Compound & Case & Method & Remark & Base-10 logarithm of the reaction probability per incident gas molecule at 300 °C, if not blocked by the layer \\
\hline
the reaction Ir(EtCp)(chd)* → Ir(cyclo[CH2CHCHCHCHCH])(EtCp)* + H* on Ir(111) precovered with 5.0 O per nm² & 1.61 nm² cell, chd: 1,3-cyclohexadiene & harmonic transition-state theory on RPBE//rev-vdW-DF2 & any barrier to entering the layer is left out; may be too fast, as any rise to the separated fragments isn't counted & -10.3 \\